Q: What does rev-vdW-DF2 give for the reaction AlH2(CH3CH(CH3)O)* → AlH(CH3CH(CH3)O)* + H* on Al-terminated γ-TiAl(110) (remark: this method puts whole depositions too far uphill)?
A: The reaction energy with each species adsorbed separately is -0.46 eV.

Task: estimate the transition-state theory on r2SCAN+rVV10 result for the reaction Ga-O + H2 → Ga-H + H-O of one molecule with one Ga-O bond in amorphous InGaZnO4 (at one 1.86 Å bond picked as typical, with the attacked Ga bonded to 4 O, and the leaving O to 2 Ga, 1 Zn and 1 In at angles of 83°, 98° and 116° to the bond) (remark: not checked against measurements; a learned potential made the glass; other bonds change too; the search is unsure in glasses with a metal; reducing the cations instead may be far more favourable; the attacked bond doesn't fully break; no tunnelling or back reaction).
Answer: log₁₀ k (k in s⁻¹, from the reactant complex, 400 °C) 4.8, log10 per-bond rate (s⁻¹, equilibrated with 1 bar of gas, 400 °C) -9.6, log₁₀ k (k in s⁻¹, from the reactant complex, 900 °C) 8.3 and log10 per-bond rate (s⁻¹, equilibrated with 1 bar of gas, 900 °C) -2.7

Task: estimate the HISS result for a Si dangling bond (backed by two Si and one Ge) near the interface of HfO2/SiO2 on Si0.5Ge0.5(001) strained to Si (0.6 Å into the Si0.5Ge0.5 from interface 4, the lower (001) face of Si0.5Ge0.5 against SiO2, total charge 0, reaction: Si• + H2 → Si-H + H) (remark: one path at one site in one model; the released atom ends up bonded, not free; the same calculation in HSE06 missed its lab check).
Answer: energy of the initial state with respect to the neutral dangling bond plus free H2 0.28 eV and reaction energy from isolated reactants to isolated products 1.14 eV

Q: What does optB88-vdW//rev-vdW-DF2 give for SiHCl3(ads) on Si-terminated TiSi2(111), C54 phase (remark: the same calculation in rev-vdW-DF2 missed its lab check on binding energies; an adsorbed state has a lower form, perhaps behind a barrier; a pose with a barely broken bond is lower; some starts fell apart, so it may be short-lived)?
A: The harmonic free energy of adsorption at 10 Pa and 200 °C is 0.71 eV, the harmonic free energy of adsorption at 10 Pa and 300 °C is 0.95 eV and the harmonic free energy of adsorption at 10 Pa and 400 °C is 1.18 eV.

Task: estimate the RPBE on r2SCAN geometries result for Mo interstitial migration in Ti2AlN (No. 194) (remark: not checked against measurements).
Answer: in-plane migration barrier, (001) plane 0.37 eV and formation energy of the highest transition state for Mo migration, referenced to bulk Mo 3.58 eV

Task: estimate the transition-state theory on optB88-vdW//r2SCAN+rVV10 result for the reaction OH* + iPrOH → OiPr* + H2O (iPrOH = isopropanol) on amorphous HfO2 with 6.7 OH/nm² (1.19 nm² cell, gas at 10 Pa) (remark: not checked against measurements; one patch of a glass that a learned potential made).
Answer: E_A (Arrhenius) for volatile product desorption at 250 °C 0.85 eV and base-10 logarithm of the product desorption rate constant in s⁻¹ at 250 °C 7.9

Q: What does r2SCAN-D4//ωB97X-D3(BJ) give for the abstraction AlF3(g) + SiH3(g) → AlF2(g) + SiH3F(g) (remark: the same calculation in ωB97M-V missed its lab check on activation energies; the saddle lies below the separated products)?
A: The enthalpy barrier at 298 K with respect to the free reactants on the doublet potential energy surface is -3.7 kJ mol⁻¹.

Task: estimate the PBEsol ΔSCF on r2SCAN+rVV10 geometries result for an F atom (bonded to Si of the surface; F-surface Si 1.58 Å; one of 2 alike) of reacted NF3 (split into N (on Si) and 3 × F (on Si)) on chlorine-passivated Si(100)-2×1 surface with a single Cl on every dimer atom (coverage 0.85 per nm²) (remark: other products may be lower).
Answer: F 1s binding energy (referenced to the vacuum level of the adsorbate-free surface, calibrated to one measured line) 691.70 eV

Q: What does rev-vdW-DF2//r2SCAN+rVV10 give for the reaction C4H9S* + NH3 → BuSH + NH2* at a full inhibitor layer of butanethiol (bound by BuSH → C4H9S* + ½ H2; 6.1 per nm²) on clean copper (111) surface (1.48 nm² cell) (remark: r2SCAN+rVV10 missed its lab check on layers' densities and losses)?
A: The ΔE, separated reactants → adsorbed products is 1.51 eV, the reaction energy from the separated reactants to the separated products is 2.21 eV and the gaseous product desorption energy is 0.70 eV.

Q: What does r2SCAN+rVV10 give for the band of the antisymmetric Si-O stretch of O bonded to two Si (the lower in wavenumber of 2 such; 3 modes per cell) on trimethylsilylated α-cristobalite SiO2(101) (2.4 OSiMe3/nm², 2.4 OH/nm²) (1.6 nm² cell) (remark: such values missed their lab check in r2SCAN+rVV10; one of several forms of this termination)?
A: The harmonic band position averaged over modes with intensities as weights is 1071 cm^-1 and the ω_harm (D in place of H) is 1077 cm^-1.

Task: estimate the RPBE//r2SCAN+rVV10 result for the etch reaction HfF4(s) + 4 Hacac(g) → Hf(acac)4(g) + 4 HF(g) of HfF4(s) (C2/c) (remark: only r2SCAN+rVV10 has a lab check's verdict).
Answer: total reaction energy per atom removed 2.37 eV

Task: estimate the HSE06 (partly with r2SCAN force constants) + T-matrix and Boltzmann transport result for a Fe_i center in cubic boron monoarsenide (neutral, 2 unpaired electrons) (remark: the same calculation in r2SCAN missed its lab check; leaves out scattering by the defect's spin or reorientation; from a small supercell, whose images affect the defect strongly).
Answer: threshold defect concentration (10% decrease in lattice thermal conductivity κ_lat, 300 K) 3.2e+17 cm^-3 and threshold defect concentration (50% decrease in lattice thermal conductivity κ_lat, 300 K) 3.6e+18 cm^-3

Task: estimate the r²SCAN result for rhombohedral elemental phosphorus (r2SCAN structure) (remark: without dispersion, so weakly bound layers or chains may lie too far apart).
Answer: a-axis ρ₀λ figure of merit in the constant-mean-free-path approximation 36.2 ×10⁻¹⁶ Ω m², ρ₀λ product along c (constant mean free path approximation) 46.6 ×10⁻¹⁶ Ω m² and resistivity × mean free path (constant MFP, based on direction-averaged conductivity) 39.1 ×10⁻¹⁶ Ω m²

Q: What does HSE06-D3(BJ)//r2SCAN+rVV10 with a CCSD(T) cluster correction give for the reaction NH2(g) + H* → NH3(g) (abstraction by a radical) at a surface Si atom on hydrogen-terminated 4H-SiC(0001) surface (0.98 nm² cell) (remark: r2SCAN+rVV10 missed its lab check on barriers)?
A: The forward barrier from the adsorbed state is 0.16 eV, the TS energy relative to isolated reactants is 0.07 eV, the E(TS) − E(adsorbed products) is 0.95 eV and the overall E_a (max. rise from any state to a later state, incl. desorption) is 0.16 eV.

Task: estimate the r2SCAN+rVV10 result for the reaction N-H* + Hf(NMe2)4 → N-Hf(NMe2)3* + HNMe2 (Hf(NMe2)4 = tetrakis(dimethylamido)hafnium) at a full inhibitor layer of butylamine (bound by BuNH2 → C4H11N*; 1.7 per nm²), less one molecule per cell, on non-crystalline Si3N4 with 4.3 surface NH2 and 4.3 surface NH per square nanometer (1.16 nm² cell) (remark: one patch of a glass that a learned potential made; the slab has a lower form).
Answer: reacting H-N distance at the transition state, shortest of 4 1.02 Å, transition-state H···N separation, maximum of 4 reacting pairs 3.04 Å, shorter of the two reacting Hf-N distances at the TS 2.34 Å and longer of the two reacting Hf-N distances at the TS 2.38 Å

Task: estimate the LAK on r2SCAN geometries result for an O atom (bonded to 1 In and 2 Ga; 3.56 Å from the defect) at an O vacancy holding one H (charge -1; as H on metal; the missing O was bonded to 3 In; nearest metals In at 1.7 Å, In at 2.1 Å, In at 2.3 Å, Ga at 3.0 Å and Zn at 3.1 Å) in In-Ga-Zn oxide (amorphous, 4:2:3 metal atomic ratio) (remark: such values missed their lab check; a learned potential made the glass; it may ionize in a larger cell; metals trap two of the electrons, and in HSE06 such forms are almost never as stable as charge +1).
Answer: oxygen-17 quadrupolar coupling C_Q 5.20 MHz